{"formula": "Ge₃SSe₅", "sg": "P31m", "xc": "B3PW91", "computed bandgap energy [eV]": 0.99}
{"formula": "Mg-Y-In compound MgY₄In₃", "case": "thin (100)-oriented layer, thickness ≈ 10 Å, indexed as {110} in the underlying cubic cell", "xc": "DFT-HSE06", "computed bandgap energy [eV]": 0.00}